DFT-r2SCAN gives RbInHfO4 (Pm, No. 6) an atomic volume of 17.3 Å³ per atom. DFT-PBEsol gives Rh5Ge4 (R3, No. 146) an atomic volume of 14.7 Å³ per atom.